Computed values

reaction Ru(chd)(CO)3* → Ru(chd)(CO)2* + CO* on Ru(10-15), chd: 1,3-cyclohexadiene
functional: harmonic transition-state theory on r2SCAN+rVV10//rev-vdW-DF2
remark: the same calculation in rev-vdW-DF2 missed its lab check on barriers; the barrier may be far too high, as the path may not begin at the reactant's lowest pose; it probably has a faster way to split
log10(kf/s⁻¹) at 200 °C: 7.5
log10(kf/s⁻¹) at 300 °C: 8.2
log10(kf/s⁻¹) at 400 °C: 8.8

the reaction (CH3)2NNH2* → CH3N(CH2)NH2* + H* on Mo(110) precovered with 3.6 PF3 per nm², 1.12 nm² cell
functional: harmonic transition-state theory on optB88-vdW//rev-vdW-DF2
remark: the same calculation in rev-vdW-DF2 missed its lab check on clean surfaces' barriers; may be too fast, as any rise to the separated fragments isn't counted
log10(kf/s⁻¹) at 200 °C: 6.5
log10(kf/s⁻¹) at 300 °C: 7.6
log10(kf/s⁻¹) at 400 °C: 8.4

reaction CHCHO* + O* → CHCO* + OH* on the Ir(100) surface
functional: harmonic transition-state theory on optB88-vdW//rev-vdW-DF2
remark: the same calculation in rev-vdW-DF2 missed its lab check on barriers; a much lower path may exist
log10 k_fwd (s⁻¹ per site, unit coverages) at 200 °C: 0.0
log10 k_fwd (s⁻¹ per site, unit coverages) at 300 °C: 2.5
log10 k_fwd (s⁻¹ per site, unit coverages) at 400 °C: 4.2
log10 of the backward rate constant in site⁻¹ s⁻¹ at 300 °C and unit coverages: -0.3

dissociation of adsorbed BH2OC(CH3)(CHC(CH3)(O)) into adsorbed BHOC(CH3)(CHC(CH3)(O)) and an adsorbed H atom on the (211) surface of Rh
functional: harmonic transition-state theory on RPBE//rev-vdW-DF2
remark: a lower, chelated state may have been missed
log10(kf/s⁻¹) at 200 °C: 10.7
log10(kf/s⁻¹) at 300 °C: 11.1
log10(kf/s⁻¹) at 400 °C: 11.4

the reaction CH3N* → CH2N* + H* on Co/Si-terminated CoSi2(110)
functional: harmonic transition-state theory on rev-vdW-DF2
remark: this method missed its lab check on barriers
log10(kf/s⁻¹) at 200 °C: 0.5
log10(kf/s⁻¹) at 300 °C: 2.5
log10(kf/s⁻¹) at 400 °C: 3.9
log10 of the backward rate constant in site⁻¹ s⁻¹ at 300 °C and unit coverages: 8.5

decomposition of CH3CH(CH3)NH2* into CH3CH(CH3)NH* and H* over Ni/Si-terminated NiSi(010) (lattice constants ordered b < a < c)
functional: harmonic transition-state theory on optB88-vdW//rev-vdW-DF2
remark: the same calculation in rev-vdW-DF2 missed its lab check on barriers
log10(kf/s⁻¹) at 200 °C: 7.5
log10(kf/s⁻¹) at 300 °C: 8.4
log10(kf/s⁻¹) at 400 °C: 9.1
log10 of the backward rate constant in site⁻¹ s⁻¹ at 300 °C and unit coverages: 4.6
log10 of the reactive uptake coefficient per gas-surface collision at T = 300 °C: 0.0

H atom transfer from adsorbed CH2C(CH2)NH to the Al-terminated NiAl(100) surface, leaving CH2C(CH2)N*
functional: harmonic transition-state theory on r2SCAN+rVV10//rev-vdW-DF2
remark: the same calculation in rev-vdW-DF2 missed its lab check on barriers
log10(kf/s⁻¹) at 200 °C: 0.2
log10(kf/s⁻¹) at 300 °C: 2.5
log10(kf/s⁻¹) at 400 °C: 4.1
log10 of the backward rate constant in site⁻¹ s⁻¹ at 300 °C and unit coverages: -4.2

the reaction Si2H6* → 2 SiH3* on Si-terminated tetragonal MoSi2(112) precovered with 16.9 F per nm², 1.24 nm² cell
functional: harmonic transition-state theory on r2SCAN+rVV10//rev-vdW-DF2
remark: the same calculation in rev-vdW-DF2 missed its lab check on clean surfaces' barriers; the surface itself rearranges; the layer has a lower arrangement that the search missed; the layer rearranges into a higher form than its reference, and a lower one may exist; may include a further rebuilding of the surface; only an estimate, as no saddle converged
log10(kf/s⁻¹) at 200 °C: -32.5
log10(kf/s⁻¹) at 300 °C: -24.6
log10(kf/s⁻¹) at 400 °C: -19.1

CHNH2* → CHNH* + H* on Al/Cu-terminated θ-CuAl2(101)
functional: harmonic transition-state theory on RPBE//rev-vdW-DF2
log10(kf/s⁻¹) at 200 °C: 3.7
log10(kf/s⁻¹) at 300 °C: 5.4
log10(kf/s⁻¹) at 400 °C: 6.6
log10 of the backward rate constant in site⁻¹ s⁻¹ at 300 °C and unit coverages: 2.5

the reaction CHCHCHCHCHO* → CHCHCHCHCO* + H* on Pt(111)
functional: harmonic transition-state theory on r2SCAN+rVV10//rev-vdW-DF2
remark: the same calculation in rev-vdW-DF2 missed its lab check on barriers
log10(kf/s⁻¹) at 200 °C: 9.6
log10(kf/s⁻¹) at 300 °C: 10.1
log10(kf/s⁻¹) at 400 °C: 10.5
log10 of the backward rate constant in site⁻¹ s⁻¹ at 300 °C and unit coverages: 3.6